Simulation summary

formula	symmetry	system	theory	remark	result
(101)-oriented alpha-cristobalite SiO₂ with 4.9 Q3 Si-OH surface sites per nm²	-	band of the O-H stretch of hydrogen-bonded OH bonded to Si (the lower in wavenumber of 2 such; one mode per cell) at the reacting site after the step O-H* + Hf(MeCp)2Me(OMe) → O-Hf(MeCp)2(OMe)* + CH4, simulation cell of 1.6 nm²	DFT (PBEsol)	not checked against measurements; the product may have lower forms; rough, from few k-points	absolute IR intensity A per cell (E ∥ surface, both directions summed) 1000 km/mol
bare amorphous InGaZnO4	-	surface Zn atom (bonded to 3 O, and to N of the adsorbate; 1.6 Å below the adsorbate-free surface's top heavy atom) beside reacted SiH3(NMe2) (split into C2H8NSi (on O and Zn) and H (on Ga)), coverage 0.86 per nm²	PBEsol ΔSCF on r2SCAN+rVV10 geometries	its lab check passed, but had no case like this; one small patch, and a learned potential made the glass; other products may be lower	EB(Zn 2p3/2) − EB(substrate Zn 2p3/2) 0.15 eV
N2H4 adsorbed on Mo(110) precovered with 10.7 O per nm²	-	1.12 nm² cell	RPBE//rev-vdW-DF2	the same calculation in rev-vdW-DF2 missed its lab check on clean surfaces; the layer has a lower arrangement that the search missed	adsorption energy ΔE_ads (exothermic negative) -0.94 eV; adsorption energy penalty vs. the clean surface (positive = weaker binding) -0.03 eV
pristine ruthenium (0001) substrate	-	P atom (bonded to 3 Ru of the surface) of reacted PCl3 (split into P (on Ru) and 3 × Cl (on Ru)), adsorption density 0.99 nm⁻²	r2SCAN on r2SCAN+rVV10 geometries	other products may be lower	net Bader charge of the phosphorus atom in the ground state -0.13 e; P Bader charge (core-hole state, incl. hole charge) -0.44 e; change in adsorbate Bader electron population from the ground state to the core-hole state (overestimates electron transfer) 1.32
diamond cubic Si	Fd3̄m, No. 227	Pd_Si center, charge -1, spin 1/2, about C1 symmetry, nucleus: Si with 3 Si at 2.34 to 2.37 Å and 1 Pd at 2.35 Å, 2.35 Å from the atom with the most spin	PBEsol on HSE06 geometries	not the lowest state that a search found; the ground state is unsure	spin density integrated over the atom's Voronoi cell 0.118 electrons
monoclinic HfO2	P21/c	C on O's site next to Zr on Hf's site, charge -2, on the O site with 4 Hf at 2.14 to 2.25 Å, atom: Zr with 6 O at 2.09 to 2.29 Å and 1 C at 2.10 Å, part of the defect	PBEsol ΔSCF on r2SCAN geometries	such values missed their lab check, which had only other elements	Zr 3d BE shift referenced to the zirconium-on-hafnium defect with charge 0 -1.59 eV
Si(CH₃)(N(C(CH₃)(NCH₃))(CH₃)) adsorbed on the (111) surface of copper	-	-	optB88-vdW//rev-vdW-DF2	the same calculation in rev-vdW-DF2 missed its lab check	formation energy (gas-phase reference states: CH₄, NH₃, SiH₄, H₂) 3.42 eV
amorphous oxide of In and Zn in the atomic ratio 1:2	-	In atom (bonded to 5 O; 3.09 Å from the defect) at interstitial H (charge +1; as a hydroxyl; nearest metals Zn at 2.4 Å, Zn at 2.6 Å, Zn at 2.6 Å, Zn at 2.6 Å and Zn at 2.7 Å)	DFT (r2SCAN)	not checked against measurements; a learned potential made the glass; the structure isn't a minimum in HSE06; without the cell's charged background, about 0.2 eV higher per unit of positive charge; with the core hole its sign may differ	initial-state indium 1s core-electron binding energy minus its mean value in the film without defects 0.15 eV; initial-state In 1s core-level binding energy shift relative to the same atom in the defect-free structure -0.08 eV